A F substitutional on O (site 4 of 4) in SrCaSn$_{2}$O$_{6}$ (Pmn2$_{1}$, No. 31) (site fraction 1/24) was studied in DFT-HSE06, where its calculated maximum bandgap in the neighbourhood of the Fermi energy equals 3.357 eV and its calculated energy gap between occupied and unoccupied states equals 0.000 eV.
Within DFT-r2SCAN, a (100)-oriented surface of Cs$_{4}$RuO$_{4}$ (I4/m, No. 87) (t$_{film}$ = 12.8 Å) (remark: not the ground state) is found to have a surface formation energy of 0.38 J m-2.
A (110)-oriented surface of Ba$_{3}$Pd$_{2}$Ge$_{4}$ (C2/m, No. 12) (t$_{film}$ = 4.0 Å) was studied in DFT-PBEsol, where its surface formation energy equals 0.76 J m-2.
A Pb substitutional on Ir in IrO$_{2}$ (P4$_{2}$/mnm, No. 136) (site fraction 1/8) was studied in DFT (LDA), where its DOS near E$_{F}$ (about ±0.4 eV) equals 0.466 states/eV per atom.